Task: estimate the DFT (r2SCAN) result for ZnPd6Ba2P (R-3m).
Answer: bulk resistivity times mean free path along the axis where the product is largest 71.6 ×10⁻¹⁶ Ω m²